First-principles data

crystal, space group, case, theory, result
Ba6SbAsCl2Br4, I4/mmm, -, DD-r2SCANH, theoretical energy gap 2.1 eV
Nb3Ge2, P4/mbm, "(100) surface, 3.4 Å film", HSE03, electronic density of states near the Fermi level (within about 0.2 eV) 0.741 states/eV per atom
BeTlCl3, C2/m, "(110) surface, 6.8 Å film", HSE06 hybrid DFT, specific surface energy 0.1 J/m^2
Co2NiB, C2, "Fe substituting for Ni, 1 in 8", PET-OMat-S (machine-learned potential), substitution energy E_sub -0.1 eV